| compound | symmetry | system | method | remark | result |
|---|---|---|---|---|---|
| Ni2AgCuAl6 | P3m1 | (11-20) facet, 8.2 Å slab | r2SCAN | - | mean distance to the nearest neighbour 2.419 Å; distance between the film's outermost nuclei 6.593 Å; shortest distance between two atoms 2.351 Å |
| K2CuO2 | I4/mmm | (110) surface, 10.9 Å film | r2SCAN | - | mean distance to the nearest neighbour 2.107 Å; distance between the film's outermost nuclei 8.266 Å; shortest distance between two atoms 1.718 Å |
| MgY2Te4 | C2/m | (001) facet, 13.1 Å slab | HSE06 | - | mean distance to the nearest neighbour 2.890 Å; distance between the film's outermost nuclei 12.52 Å; shortest distance between two atoms 2.762 Å |
| CsI4 | P21/c | (001) facet, 20.4 Å slab | r2SCAN | - | mean distance to the nearest neighbour 3.092 Å; distance between the film's outermost nuclei 19.65 Å; shortest distance between two atoms 2.807 Å |
| Cd3ZnS2Te2 | P3m1 | (11-20) facet, 4.3 Å slab | HSE06 | - | mean distance to the nearest neighbour 2.467 Å; distance between the film's outermost nuclei 3.154 Å; shortest distance between two atoms 2.269 Å |
| MnP-type IrSi | Pnma | (010) surface, 4.9 Å film | r2SCAN | - | mean distance to the nearest neighbour 2.335 Å; distance between the film's outermost nuclei 3.275 Å; shortest distance between two atoms 2.312 Å |
| MgCd2Te3 | Cc | (010) surface, 13.7 Å film | HSE06 | - | mean distance to the nearest neighbour 2.780 Å; distance between the film's outermost nuclei 11.99 Å; shortest distance between two atoms 2.738 Å |
| Gd2Ge2O7 (gadolinium pyrogermanate) | C2/m | (110) facet, 11.1 Å slab | PBEsol | - | mean distance to the nearest neighbour 1.841 Å; distance between the film's outermost nuclei 9.928 Å; shortest distance between two atoms 1.735 Å |
| Ca2AuGe2 | C2/m | (010) facet, 4.4 Å slab | r2SCAN | - | mean distance to the nearest neighbour 2.651 Å; distance between the film's outermost nuclei 2.813 Å; shortest distance between two atoms 2.332 Å |
| Fe3Co2Pt | P-3m1 | (10-10) surface, 14.0 Å film | PBEsol | - | mean distance to the nearest neighbour 2.386 Å; distance between the film's outermost nuclei 12.53 Å; shortest distance between two atoms 2.251 Å |
| TiMnFeCo | F-43m | (110) facet, 4.0 Å slab | r2SCAN | doubtful | mean distance to the nearest neighbour 2.436 Å; distance between the film's outermost nuclei 2.401 Å; shortest distance between two atoms 2.381 Å |
| La2NiAu2 | C2/m | (010) surface, 8.0 Å film | r2SCAN | - | mean distance to the nearest neighbour 2.644 Å; distance between the film's outermost nuclei 6.452 Å; shortest distance between two atoms 2.556 Å |
| ScZr2Ni2 | P4/mbm | (100) facet, 10.9 Å slab | r2SCAN | - | mean distance to the nearest neighbour 2.583 Å; distance between the film's outermost nuclei 8.976 Å; shortest distance between two atoms 2.511 Å |
| ScAuIn | - | (11-20)-oriented film, roughly 9 Å in thickness, outermost In sites occupied by Ga | PBEsol | - | mean distance to the nearest neighbour 2.702 Å; height between the outermost atoms 7.242 Å; distance from a replaced site to the nearest atom of the rest of the film 2.582 Å |
| Np | Pnma | (001) surface, 5.9 Å film | r2SCAN | - | mean distance to the nearest neighbour 2.377 Å; distance between the film's outermost nuclei 5.584 Å; shortest distance between two atoms 2.325 Å |
| Ti2NbSb | - | (110)-oriented film, thickness: approx. 10 Å, indexing: ordered cell, substitution: Bi for outermost Sb | PBEsol | - | mean distance to the nearest neighbour 2.738 Å; height between the outermost atoms 8.373 Å; distance from a replaced site to the nearest atom of the rest of the film 2.983 Å |
| InAl2PSb2 | P3m1 | (11-20) facet, 4.3 Å slab | HSE06 | - | mean distance to the nearest neighbour 2.499 Å; distance between the film's outermost nuclei 3.234 Å; shortest distance between two atoms 2.293 Å |
| Zr4TiC5 | I4/mmm | (110) surface, 9.2 Å film | r2SCAN | - | mean distance to the nearest neighbour 2.235 Å; distance between the film's outermost nuclei 7.000 Å; shortest distance between two atoms 2.069 Å |
| CaMg2P2O8 | P-3 | (10-11) facet, 11.5 Å slab | HSE06 | - | mean distance to the nearest neighbour 1.646 Å; distance between the film's outermost nuclei 10.31 Å; shortest distance between two atoms 1.506 Å |
| Ca2PtAu | P21/m | (010) facet, 4.4 Å slab | r2SCAN | - | mean distance to the nearest neighbour 2.800 Å; distance between the film's outermost nuclei 2.351 Å; shortest distance between two atoms 2.790 Å |
| HgVO3 | P-1 | sheet, 1 layer | r2SCAN+D3(BJ) | - | mean distance to the nearest neighbour 1.772 Å; height between the outermost atoms 4.833 Å; lattice constant a 3.613 Å; lattice constant b 9.041 Å |
| Y2FeC2 | C2/m | (010) facet, 10.0 Å slab | r2SCAN | - | mean distance to the nearest neighbour 2.093 Å; distance between the film's outermost nuclei 7.540 Å; shortest distance between two atoms 1.877 Å |
| SrCuGaN | P4/nmm | (100) surface, 11.2 Å film | r2SCAN | - | mean distance to the nearest neighbour 2.142 Å; distance between the film's outermost nuclei 9.577 Å; shortest distance between two atoms 1.786 Å |
| KLiO | Cmce | (001) facet, 9.6 Å slab | HSE06 | - | mean distance to the nearest neighbour 2.051 Å; distance between the film's outermost nuclei 8.105 Å; shortest distance between two atoms 1.703 Å |
| Nb5Sn | Cmmm | (100) surface, 6.9 Å film | r2SCAN | - | mean distance to the nearest neighbour 2.821 Å; distance between the film's outermost nuclei 4.760 Å; shortest distance between two atoms 2.776 Å |
| ScHfP2 | I41/amd | (110) facet, 7.4 Å slab | r2SCAN | - | mean distance to the nearest neighbour 2.546 Å; distance between the film's outermost nuclei 5.858 Å; shortest distance between two atoms 2.452 Å |
| HfTa2Ge2 | P4/mbm | (101) facet, 12.5 Å slab | r2SCAN | - | mean distance to the nearest neighbour 2.632 Å; distance between the film's outermost nuclei 12.01 Å; shortest distance between two atoms 2.503 Å |
| MgZn2Te3 | C2221 | (110) surface, 17.7 Å film | HSE06 | - | mean distance to the nearest neighbour 2.657 Å; distance between the film's outermost nuclei 16.95 Å; shortest distance between two atoms 2.540 Å |
| wolframite-type magnesium molybdate | P2/c | (010) facet, 17.1 Å slab | HSE06 | - | mean distance to the nearest neighbour 1.832 Å; distance between the film's outermost nuclei 15.74 Å; shortest distance between two atoms 1.745 Å |
| HfCo2B2 | I4/mmm | (100) facet, 3.4 Å slab | r2SCAN | - | mean distance to the nearest neighbour 1.977 Å; distance between the film's outermost nuclei 1.818 Å; shortest distance between two atoms 1.776 Å |
| Sc2Zn3Al | P63/mmc | (10-10) facet, 13.6 Å slab | r2SCAN | - | mean distance to the nearest neighbour 2.700 Å; distance between the film's outermost nuclei 12.47 Å; shortest distance between two atoms 2.464 Å |
| PtNiAl3 | P3m1 | (11-20) facet, 8.2 Å slab | r2SCAN | - | mean distance to the nearest neighbour 2.449 Å; distance between the film's outermost nuclei 6.233 Å; shortest distance between two atoms 2.386 Å |